Computed values

Formula  Case  Method  Remark  Infrared intensity per cell for polarization perpendicular to the surface [km/mol]
a-SiO₂ surface at a coverage of 4.1 OH/nm²  band of the symmetric C-H stretch of CH3 bonded to C (2 modes per cell) at the reacting site after the step O-H* + SiMe3(NEt2) → O-SiMe2(NEt2)* + CH4, in-plane cell area of 1.5 nm²  rev-vdW-DF2  not checked against measurements; one small patch, and a learned potential made the glass; the product may have lower forms  8.7